Simulation summary

| Crystal | Case | Functional | Remark | 0 K thermochemical limit for the reaction [eV] |
|---|---|---|---|---|
| the gas-phase dissociative electron attachment e⁻ + TiH2F2 → TiHF2 + H⁻ | - | PBE0-D3(BJ)//ωB97X-D3(BJ) | not checked against measurements | 1.69 |
| gas-phase dissociative ionization e⁻ + CuCp(NH3) → Cu(NH3) + Cp⁺ + 2 e⁻ | - | PBE0-D3(BJ)//ωB97X-D3(BJ) | not checked against measurements | 11.34 |
| gas-phase dipolar dissociation AlH(NiPr2) + e⁻ → AlH⁻ + NiPr2⁺ (rearranged) + e⁻ | - | r2SCAN-D4//ωB97X-D3(BJ) | not checked against measurements | 7.38 |
| gas-phase ion-pair formation e⁻ + Si(vinyl)2 → Si(vinyl)⁺ + C2H3⁻ + e⁻ | - | ωB97M-V//ωB97X-D3(BJ) | not checked against measurements | 9.55 |
| gas-phase dissociative electron attachment e⁻ + SiH2(OSiMe3) → SiH2⁻ + OSiMe3 | - | B2GP-PLYP-D3(BJ)//ωB97X-D3(BJ) | not checked against measurements | 3.62 |
| gas-phase dissociative electron attachment e⁻ + AuMe3 → AuMe2⁻ + CH3 | - | PBE0-D3(BJ)//ωB97X-D3(BJ) | not checked against measurements | -0.87 |
| breakup of a free As(CF3) molecule into atomic arsenic and CF3⁻ on electron capture | - | PBE0-D3(BJ)//ωB97X-D3(BJ) | not checked against measurements | 0.80 |
| gas-phase ion-pair formation e⁻ + Ga(EtCp)Me → GaMe⁺ + EtCp⁻ + e⁻ | - | B2GP-PLYP-D3(BJ)//ωB97X-D3(BJ) | not checked against measurements | 7.33 |
| the gas-phase ion-pair formation e⁻ + Ru(C2H4)(CO) → Ru(CO)⁻ + C2H4⁺ + e⁻ | - | ωB97M-V//ωB97X-D3(BJ) | not checked against measurements; a ground state's spin is unsure | 10.62 |
| the gas-phase dissociative ionization e⁻ + Ru(PF3)3 → Ru(PF3)2⁺ + PF3 + 2 e⁻ | - | r2SCAN-D4//ωB97X-D3(BJ) | not checked against measurements; a ground state's spin is unsure | 8.98 |
| gas-phase ion-pair formation e⁻ + SnMe3(CF3) → SnMe3⁺ + CF3⁻ + e⁻ | - | r2SCAN-D4//ωB97X-D3(BJ) | not checked against measurements | 7.68 |
| gas-phase dissociative electron attachment e⁻ + ScCl2(NHMe) → ScCl(NHMe) + Cl⁻ | - | B2GP-PLYP-D3(BJ)//ωB97X-D3(BJ) | not checked against measurements | 1.90 |
| the gas-phase ion-pair formation e⁻ + InH(OMe) → In(OMe)⁺ + H⁻ + e⁻ | - | CCSD(T)//ωB97X-D3(BJ) | not checked against measurements | 8.48 |
| gas-phase dissociative ionization e⁻ + MoCl5(NHtBu) → MoCl4(NHtBu)⁺ + Cl + 2 e⁻ | - | r2SCAN-D4//ωB97X-D3(BJ) | not checked against measurements; the neutral has a lower form | 9.67 |
| gas-phase dissociative ionization e⁻ + GaEt3 → GaEt2⁺ + C2H5 + 2 e⁻ | - | PBE0-D3(BJ)//ωB97X-D3(BJ) | not checked against measurements | 8.61 |
| gas-phase ion-pair formation e⁻ + Hf(NMe2)2(OH)2 → Hf(NMe2)2(OH)⁺ + OH⁻ + e⁻ | - | r2SCAN-D4//ωB97X-D3(BJ) | not checked against measurements | 9.52 |
| gas-phase ion-pair formation e⁻ + CuCl(py) → Cu(py)⁺ + Cl⁻ + e⁻ | py: pyridine | B2GP-PLYP-D3(BJ)//ωB97X-D3(BJ) | not checked against measurements | 6.93 |
| reaction AlH2(OSiH3)(g) + e⁻ → AlH(OSiH3)⁻(g) + H(g) | - | CCSD(T)//ωB97X-D3(BJ) | not checked against measurements | 2.23 |
| the gas-phase dissociative electron attachment e⁻ + SiF(SH) → SiF + SH⁻ | - | B2GP-PLYP-D3(BJ)//ωB97X-D3(BJ) | not checked against measurements | 1.50 |
| gas-phase DI channel e⁻ + TaO2F → 2e⁻ + TaOF⁺ + O | - | B2GP-PLYP-D3(BJ)//ωB97X-D3(BJ) | not checked against measurements | 14.98 |
| gas-phase dissociative electron attachment e⁻ + RhCp(CO)(NCMe) → Rh(CO)(NCMe) + Cp⁻ | NCMe: acetonitrile | B2GP-PLYP-D3(BJ)//ωB97X-D3(BJ) | not checked against measurements | 1.37 |
| gas-phase dissociative ionization e⁻ + Si(SiMe3)F2 → SiF2 + SiMe3⁺ + 2 e⁻ | - | PBE0-D3(BJ)//ωB97X-D3(BJ) | not checked against measurements | 7.79 |
| the gas-phase dissociative electron attachment e⁻ + SiMe2(tBu) → SiMe(tBu)⁻ + CH3 | - | ωB97M-V//ωB97X-D3(BJ) | not checked against measurements | 2.11 |
| the gas-phase dissociative ionization e⁻ + HfCp2(OH) → HfCp2 + OH⁺ + 2 e⁻ | - | ωB97M-V//ωB97X-D3(BJ) | not checked against measurements; a ground state's spin is unsure | 18.54 |